We ran r²SCAN on Cl as an interstitial at the interface of NiSi2(111) on Si(111), type A (1.95×10¹⁴ per cm²) (remark: another sort of site lies lower; an idealized interface; this method failed its lab check) and found that its energy of an interstitial in bulk Si relative to the main interface site is 0.51 eV, its energy of an interstitial at the interface relative to the main interface site is 0.00 eV, its relative energy when substituting for Si in the first NiSi2 atomic layer (main interface site = 0) is -0.81 eV, its energy of the interstitial configuration in the interior of the NiSi2 layer, measured from the primary interface site is 3.22 eV and its energy at the Si site in bulk NiSi2 relative to the main interface site is 0.95 eV.